With RPBE-D3//r2SCAN+rVV10, we obtain for SiHCl3 on Si(100)-(2×1) bearing an OH–H pair on every dimer in the same-side (non-alternating) arrangement along the row (coverage 0.85 per nm², intact) (remark: not checked against measurements; at best metastable, as a reacted form is lower in r2SCAN+rVV10) an E_ads (negative for stable adsorption) of -0.39 eV.

With GGA-PBEsol, we obtain for a (243)-oriented surface of Al3Sc (L12 structure, unreconstructed, vicinal to (111), second lowest-energy edge termination in PBEsol at midway chemical potentials, whose least coordinated atom is Al with 6 neighbours, with 0.33 fewer Sc atoms per period than the crystal and its terraces would have) (remark: not checked against measurements) an electron work function of 4.36 eV.